Simulation summary

Ga2Te5 (Cmc21)
functional: PET-OMat-S+D3(BJ) (machine-learned potential)
bulk modulus: 22 GPa

Ti2Rh4SiGe (Cmmm)
functional: DFT (PBEsol)
remark: doubtful: it relaxed to a cell whose proportions differ from the given one's by over 8%
bulk modulus: 234 GPa

CoAuSn4 (No. 123)
functional: DFT (PBEsol)
bulk modulus: 89 GPa

NiWF6 (No. 148)
functional: DFT-LDA
bulk modulus: 83 GPa

Ta7Ir (No. 139)
functional: DFT (PBEsol)
bulk modulus: 231 GPa

InGaAlSb3 (No. 8)
functional: PET-OMAD-S (machine-learned potential)
bulk modulus: 46 GPa

Ti3MoRh2 (P4/mmm)
functional: DFT (PBEsol)
bulk modulus: 201 GPa

Y2RuSi (Amm2)
functional: DFT (PBEsol)
bulk modulus: 91 GPa

NaLiLaYTe4 (No. 10)
functional: PET-MAD-S 1.6 (machine-learned potential)
bulk modulus: 30 GPa

Ga3AlPSb3 (No. 160)
functional: DFT (PBEsol)
bulk modulus: 57 GPa

K2MgSnS4 (No. 121)
functional: MACE-MPA-0 (machine-learned potential)
bulk modulus: 26 GPa

K2SrCdNiS4 (No. 8)
functional: MACE-MPA-0 (machine-learned potential)
bulk modulus: 19 GPa

Pt3Hg2 (No. 164)
functional: SevenNet-l3i5 (machine-learned potential)
bulk modulus: 149 GPa

ZnGeSe2 (No. 160)
functional: rev-vdW-DF2
bulk modulus: 46 GPa

Cs2SnP2 (No. 72)
functional: DFT (PBEsol)
bulk modulus: 19 GPa

CdHg3Se3Te (No. 160)
functional: vdW-DF2
bulk modulus: 33 GPa

AgCuHgSiS4 (No. 82)
functional: PET-OMat-S (machine-learned potential)
bulk modulus: 63 GPa

HfZrMo2Ge2 (No. 107)
functional: MACE-MPA-0 (machine-learned potential)
bulk modulus: 167 GPa

Sc2HfRu3Si3 (No. 38)
functional: DFT (PBEsol)
bulk modulus: 185 GPa

KRb2Cu3As2 (No. 166)
functional: PET-MAD-S 1.6 (machine-learned potential)
bulk modulus: 22 GPa

LaCoAl4Ge2 (No. 166)
functional: SevenNet-l3i5 (machine-learned potential)
bulk modulus: 86 GPa

TiRhNiCu (No. 47)
functional: HSE06 hybrid DFT
bulk modulus: 203 GPa

BeOsSn (No. 107)
functional: DFT (PBEsol)
bulk modulus: 175 GPa

Hf2CoCuGe2 (No. 156)
functional: MACE-MPA-0 (machine-learned potential)
bulk modulus: 147 GPa